With r²SCAN, we obtain for the (001) YCoSn surface (Pnma, No. 62) (Y termination above Sn) an outer atoms move out from slab middle (Y) of -0.30 Å. Calculations on the (010) ordered Mg0.4Cd0.2Zn0.4Se surface (Imm2, No. 44) (ZnSe termination above CdSe, from the bulk band edges) with r2SCAN+rVV10 yield an electron affinity of 4.17 eV. Calculations on ordered SnI0.5Br1.5 (C2/m, No. 12) with r2SCAN+rVV10 yield a nearest neighbours (Sn–Br) of 2.83 Å and a nearest neighbours (Sn–I) of 3.14 Å. With r²SCAN, we obtain for the (11-1) Sn2OF5 surface (C2/m, No. 12) (F termination above F, F, Sn and F, from the bulk band edges) an ionization energy of 9.14 eV.